Computed values

Within BEEF-vdW, the (11-20) surface of CaLa2Ir [R-3m] (8.3 Å film) (remark: doubtful: it includes the strain energy of another functional's geometry) is found to have an E_surf of 0.79 J/m².